According to RPBE-D3//r2SCAN+rVV10, WF6 on GaN(0001) where there are three Cl to every four outermost Ga atoms (coverage 0.95 per nm², intact) (remark: not checked against measurements; the slab has an unscreened polarization field) has an E_ads (negative for stable adsorption) of -0.22 eV.

According to RPBE-D3//r2SCAN+rVV10, Hf(NMe2)4 adsorbed on fluorinated anatase TiO2(101), with 5.2 terminal F and 5.2 bridging F per nm² (coverage 0.86 per nm², intact) (remark: not checked against measurements; the gap nearly closes, so it's sensitive to the cell and method; at best metastable, as a reacted form is lower in r2SCAN+rVV10) has an E_ads (negative for stable adsorption) of -1.75 eV.